tungsten [No. 229], atomic fluorine adsorbed on the (110) surface, F adsorbed at the step and coordinated to 2 W in the edge row, on unreconstructed stepped (5 4 -1) with 11.6 Å terraces and steps parallel to [1-11], one F every 8.2 Å along the step; RPBE on rescaled PBEsol geometries (remark: not checked against measurements); energy relative to the most stable terrace site: -0.78 eV
Rh [Fm-3m], adsorbed atomic N on the (111) surface, unreconstructed, with the B step (close-packed, with a triangular microfacet), on the vicinal (332) surface with terraces 12.3 Å wide, one N per 8.0 Å of step, with N at the step, in an fcc hollow, bonded to 2 Rh of the step's edge and 1 Rh of the terrace; RPBE on rescaled PBEsol geometries (remark: not checked against measurements; a single point with large forces left, so relaxing it would change the energy); energy relative to the most stable terrace site: 0.06 eV